First-principles data

When unstrained Al0.25Ga0.25In0.5P (alloy, F-43m) is measured, the band gap is 2.25 eV (disordered alloy, at direct-indirect crossover composition). GW (G0W0 from PBE) predicts that In2GaAlP4 [Cm] (-3% isotropic strain within the (001) plane) has a calculated band gap of 1.84 eV.